First-principles data

gaseous AsCl2(OtBu), name: (tert-butoxy)dichloroarsine by ωB97X-D3(BJ) => ZPE 3.537 eV
gaseous LaCl3(AsH3), name: (arsine)trichlorolanthanum by ωB97X-D3(BJ) => ZPE 0.748 eV, ω_max (harmonic) 2353 1/cm
gaseous HfCp2(OMe)2⁻, doublet, anion of: bis(cyclopentadienyl)dimethoxohafnium by ωB97X-D3(BJ) (remark: more diffuse functions might bind the anion more; the ion is at best metastable) => ZPE 6.772 eV
gaseous SiH2(OMe)2, name: dimethoxysilane by ωB97X-D3(BJ) => ZPE 2.808 eV